First-principles data

Cs2ScCoBr6 [P-3m1] was studied in MACE-MPA-0+D3(BJ) (machine-learned potential), where its arithmetic mean of the Voigt and Reuss shear moduli equals 7.27 GPa, its isotropic Young's modulus in the Voigt–Reuss–Hill (VRH) scheme equals 18.58 GPa, its elastic modulus C11 equals 24.86 GPa, its elastic modulus C12 equals 9.29 GPa, its elastic modulus C13 equals 6.72 GPa and its elastic modulus C33 equals 30.25 GPa.
Within DFT (PBEsol), InAlGa2P3Sb [Pm] is found to have an arithmetic mean of the Voigt and Reuss shear moduli of 37.65 GPa, an isotropic Young's modulus in the Voigt–Reuss–Hill (VRH) scheme of 95.70 GPa, a frequency of the highest optical mode at Γ in the computed cell of 379.7 cm⁻¹, an alloy formation enthalpy from the Pm parent compounds InGa3P3Sb and InAl3P3Sb of -13.05 meV/atom, a ν_H of 0.271 and an empirically predicted hardness H_V of 5.685 GPa.
Within hybrid DFT (HSE06), Li3Lu3Se5S [Cm] is found to have an arithmetic mean of the Voigt and Reuss shear moduli of 28.97 GPa, an isotropic Young's modulus in the Voigt–Reuss–Hill (VRH) scheme of 71.84 GPa, an alloy formation enthalpy from the R-3m parent compounds LiLuS2 and LiLuSe2 of 3.391 meV/atom, a ν_H of 0.240, an aggregate compressional wave velocity V_P of 3.699 km/s and a S-wave velocity of the polycrystalline material of 2.164 km/s.
In6GaN7 [I-4m2] was studied in DFT (PBEsol), where its arithmetic mean of the Voigt and Reuss shear moduli equals 57.30 GPa, its isotropic Young's modulus in the Voigt–Reuss–Hill (VRH) scheme equals 151.4 GPa, its elastic modulus C11 equals 236.9 GPa, its elastic modulus C12 equals 65.28 GPa and its elastic modulus C13 equals 120.4 GPa.